rhombohedral ErWC2 (R-3m), (10-14) facet by DFT-r2SCAN -> work function Φ 3.41 eV
orthorhombic Sc5Sn (Cmcm), (041) facet by DFT-r2SCAN -> work function Φ 3.43 eV
tetragonal LaNiAl6 (P4/mmm), (113) facet, no spin by DFT-r2SCAN -> work function Φ 4.17 eV
cubic Pd7Ge (Fm-3m), (110) facet by DFT-r2SCAN -> work function Φ 4.71 eV
Sc2AlH2 (P-3m1), (01-11) surface by DFT-r2SCAN -> work function Φ 3.48 eV
orthorhombic CeRhGa (Pnma), (101) facet by DFT-r2SCAN -> work function Φ 2.55 eV
monoclinic Pt3Ge (C2/m), (10-1) facet by DFT-r2SCAN -> work function Φ 5.10 eV
orthorhombic Tm3Mg2Al (Cmmm), (010) facet by DFT-r2SCAN -> work function Φ 3.84 eV